Cs2KMoBr6 (space group Fm-3m) by DD-r2SCANH -> maximum spin magnetic moment on a single atom 2.474 μB